DFT results

Formula & Symmetry & Case & Functional & Remark & Result & experimental value \\
\hline
tetragonal AlLuN$_{2}$ & I4$_{1}$/amd & - & DFT-PBE & - & theoretical density 8.468 g cm⁻³; avg. NN distance r$_{NN}$ 2.048 Å; cell parameter a 4.604 Å; c 8.509 Å; average Lu-site bond length (6 nearest neighbors) 2.300 Å & - \\
Zr5CN4 & I4/m & - & MACE-MPA-0 (machine-learned potential) & - & E$_{form}$ -1.62 eV atom⁻¹ & - \\
mu-Co$_{7}$Ta$_{6}$ & - & +6.75% [11$\bar{2}$0]/[1$\bar{1}$00] shear strain & DFT-PBEsol & - & D(E) averaged from about 0.4 eV below to about 0.4 eV above E$_{F}$ 1.119 states/eV per atom; ΔE vs. the undeformed cell 24.52 meV atom⁻¹; shear stress τ 8.790 GPa & - \\
CuPt-type As$_{2}$GaIn & - & -1% (0001) biaxial strain & DFT-PBEsol & - & cell volume per atom 25.1 Å^3/atom & - \\
Na2Li2Ta3NbO12 & R3 & - & DFT-PBEsol & - & cell parameter a 5.340 Å; c 27.50 Å; theoretical density 6.511 g cm⁻³; avg. NN distance r$_{NN}$ 1.983 Å & - \\
MoSSe & - & sheet, +3.6% uniaxial strain along a shortest lattice vector, other dimensions held & PET-OMAD-S (machine-learned potential) & without LO-TO splitting & maximum zone-center phonon frequency (no LO-TO splitting) 423 cm^-1 & - \\
Nb3MoO8 & C222 & +0.75% uniaxial strain along [001] & DFT-PBEsol & - & D(E) averaged from about 0.4 eV below to about 0.4 eV above E$_{F}$ 0.168 states/eV per atom; ΔE vs. the undeformed cell 0.416 meV atom⁻¹; uniaxial stress (tension positive) 1.751 GPa & - \\
orthorhombic TiW$_{2}$ & Fmmm & - & PET-MAD-S 1.6 (machine-learned potential) & - & cell volume per atom 16.1 Å^3/atom & - \\
NbO2 & Fm-3m & - & DFT-PBE & doubtful: it includes the strain energy of another functional's geometry & E$_{form}$ -2.25 eV atom⁻¹ & NbO2 (I41/a): formation enthalpy -812 kJ/mol (298 K) \\
tetragonal GaN$_{3}$Sc$_{2}$ & P4/mmm & - & DFT-PBEsol & - & bulk modulus B$_{0}$ 210 GPa & - \\
Mg4Hf2SiGeN8 & P1 & - & SevenNet-l3i5 (machine-learned potential) & without LO-TO splitting & maximum zone-center phonon frequency (no LO-TO splitting) 784 cm^-1 & - \\
LiRuIn2 & Fm-3m & - & DFT-PBEsol & - & D(E) averaged from about 0.2 eV below to about 0.2 eV above E$_{F}$ 0.508 states/eV per atom; mean Fermi velocity ⟨v$_{F}$⟩ 6.327 10⁵ m/s & - \\
tetragonal Al$_{2}$FeLaO$_{6}$ & P4/mmm & - & DFT-PBEsol & not the ground state & D(E) averaged from about 0.2 eV below to about 0.2 eV above E$_{F}$ 0.135 states/eV per atom; spin polarization P close to the Fermi level -84.48 %; largest local spin magnetic moment μ$_{spin}$ 3.821 μB & - \\
monoclinic CN$_{4}$Ti$_{5}$ & C2/m & +0.75% [001]/[010] shear strain & DFT-r2SCAN & - & D(E) averaged from about 0.2 eV below to about 0.2 eV above E$_{F}$ 0.348 states/eV per atom; ΔE vs. the undeformed cell 0.369 meV atom⁻¹; shear stress τ 1.620 GPa & - \\
Sr2TiSnO6 & P4/mmm & at 2 GPa & rigid-ion Morse (force field) & - & cell volume per atom 12.6 Å^3/atom & - \\
orthorhombic AlInN$_{2}$ & Pmn2$_{1}$ & -1.5% (001) biaxial strain & PET-MAD-S 1.6 (machine-learned potential) & - & cell volume per atom 12.5 Å^3/atom & - \\